DFT results

tetragonal RhAgSn4 [I4/mcm] by r2SCAN → absorptive part of the interband relative permittivity at 3 eV 20, absorptive part of the interband relative permittivity at 5 eV 7.5
monoclinic In2Hf3S6 [C2/m] by r2SCAN → absorptive part of the interband relative permittivity at 3 eV 11, absorptive part of the interband relative permittivity at 5 eV 5.7